formula	symmetry	case	theory	result
RhCu6Ag2	Imm2	-	r²SCAN	ΔEf 0.10 eV atom⁻¹
L12 CoPt3	-	Rh incorporated on the Co sublattice, site fraction 1/8	HSE12s	electronic density of states near the Fermi level (within about 0.4 eV) 0.484 states/eV per atom; near-EF spin polarization -8.73 %; maximum local spin moment 2.639 Bohr magnetons